Crystal, Symmetry, Theory, Result
cubic HgGa₂, "Fm3̄m, cubic", GGA-PBEsol, volume 22 Å³/atom
rhombohedral NaHF₂, "R3̄m, rhombohedral", PET-OMAD-S (machine-learned potential), bulk modulus 31 GPa